The (Li_Al–S_N) defect complex in 2H-AlN (charge +1, spin 1, about Cs symmetry, nucleus: N with 3 Al at 1.89 to 1.93 Å and 1 Li at 2.10 Å, with the most spin, mean of 2 alike) was studied in PBEsol on HSE06 geometries, where its a_iso(¹⁴N) equals 7.31 MHz, its ¹⁴N anisotropic hyperfine constant b (A∥ = a + 2b) equals 13.3 MHz, its ¹⁴N NQCC equals 3.88 MHz and its Voronoi atomic spin population ρ equals 0.577 electrons.